Q: What does DD-PBE0 on HSE06 geometries give for a defect pair of a substitutional Ga impurity at the Si site and a substitutional Ti impurity at the Si site in 4H-silicon carbide (space group P6₃mc, No. 186) (4H polytype, charge 0, spin 1/2, on the hexagonal site of Si and the quasi-cubic site of Si, about Cs symmetry, nucleus: C with 3 Si at 1.85 to 1.88 Å and 1 Ga at 2.02 Å, with the most spin, mean of 2 alike) (remark: probably depends on the cell's size)?
A: The isotropic ¹³C hyperfine coupling a is 11.2 MHz, the axial ¹³C hyperfine coupling b (A∥ = a + 2b) is 15.4 MHz and the net spin on the atom (in its Voronoi cell) is 0.151 electrons.